Simulation summary

r2SCAN gives HfTiGa2 in P4/mmm a Ti spin moment magnitude (with SOC) of 0.49 μB.
r2SCAN gives HfTi2Ga in Cmcm a Ti spin moment magnitude (with SOC) of 0.58 μB.
r2SCAN gives Rb2TeF7 in C2/c a Te spin moment magnitude (with SOC) of 0.15 μB.
r²SCAN+rVV10 predicts that MoNbTe4 in C2/m, monoclinic has a Mo spin moment magnitude (with SOC) of 1.27 μB.
r²SCAN+rVV10 gives PaCa3Na2Se6 in C2/m, monoclinic a Pa spin moment magnitude (with SOC) of 0.90 μB and a total spin moment M_spin with spin–orbit coupling (SOC) of 0.94 μB per formula unit.
r2SCAN gives Fe4Ni5Pt2 in C2/m a Pt spin moment magnitude (with SOC) of 0.33 μB and a total spin moment M_spin with spin–orbit coupling (SOC) of 16.19 μB per formula unit.
r2SCAN gives Ir3VTi4 in Pmmm, orthorhombic a V spin moment magnitude (with SOC) of 0.59 μB and a total spin moment M_spin with spin–orbit coupling (SOC) of 0.44 μB per formula unit.
r²SCAN+rVV10 gives Y2CeRb3Te6 in C2/m, monoclinic a Ce spin moment magnitude (with SOC) of 1.03 μB and a total spin moment M_spin with spin–orbit coupling (SOC) of 0.99 μB per formula unit.
r2SCAN predicts that Eu2CmTaO6 in P21/c, monoclinic has a Eu spin moment magnitude (with SOC) of 6.62 μB, an abs(ms) on Cm (SOC) of 0.94 μB and a total spin moment M_spin with spin–orbit coupling (SOC) of 14.86 μB per formula unit.
r2SCAN gives PtPdMnMg in I-4m2, tetragonal a Mn spin moment magnitude (with SOC) of 4.13 μB.
r2SCAN predicts that CePaCo2P2 in P-3m1 has a Ce spin moment magnitude (with SOC) of 0.61 μB and a Co spin moment magnitude (with SOC) of 0.46 μB.
r2SCAN gives RuFeTaSc in F-43m, cubic a Fe spin moment magnitude (with SOC) of 0.85 μB.
r2SCAN gives Pt5Ni2Mo in Pbam, orthorhombic a Ni spin moment magnitude (with SOC) of 0.45 μB.
r²SCAN+rVV10 gives PuNp3Tl3Se8 in R-3m, rhombohedral a Np spin moment magnitude (with SOC) of 3.40 μB, a Pu spin moment magnitude (with SOC) of 4.51 μB and a total spin moment M_spin with spin–orbit coupling (SOC) of 15.49 μB per formula unit.
r²SCAN+rVV10 gives Cs4KPu3Cl12 in Im-3m a Pu spin moment magnitude (with SOC) of 4.99 μB and a total spin moment M_spin with spin–orbit coupling (SOC) of 16.59 μB per formula unit.
r2SCAN predicts that Co4La2Ge3Sb in P4mm, tetragonal has a Co spin moment magnitude (with SOC) of 1.19 μB.